BaTa2V2O11 in R-3m
functional: r²SCAN
volume: 16 Å³ per atom

CH3/Br-modified Si(111) (θ_CH3 = 2/3, θ_Br = 1/3)
functional: GGA-PBEsol
remark: counted from the hydrogen-terminated face
added surface stress: -0.168 N/m

Pb3ZnGe3Si2O14 in P321
functional: r²SCAN
formation energy: -2.0 eV per atom

BaYS2 in R-3m
functional: r²SCAN
formation energy: -2.3 eV per atom

ScGa(PO4)2 in I-4m2
functional: r²SCAN
density: 4.22 g/cm³
energy above competing phases: 118 meV/atom
cohesive energy: 5.65 eV/atom

MgAl2Se4 (magnesium aluminum selenide) in I-4
functional: HSE
theoretical least direct gap: 3.78 eV

Ba defect in Ga24In12N36 (layer thickness 10 nm)
functional: VASP (PBE+U)
level above the valence edge: 0.9872 eV
barrier to electron capture: 0.228 eV
log10 of the SRH lifetime: -7.19 s
internal quantum efficiency at 1000 A/cm²: 49.7 %

rutile-type CrO2
functional: r2SCAN+U
largest atomic moment: 1.91 μB
magnetisation: 0.82 T
size of the spin polarisation at Fermi level: 100 %
lead of parallel spins over the best other order: 167 meV per magnetic atom
experiment: saturation magnetisation = 0.628 T (approximate value)